Computed values

At the HSE06 level, the (001) surface of Cs2HgF4 (space group I4/mmm) (14.2 Å film) shows an E_vac − E_VBM of 6.11 eV.
According to PBEsol, the (100) surface of ScGeTaO6 (space group P42nm) (9.3 Å film) has an E_vac − E_VBM of 7.77 eV.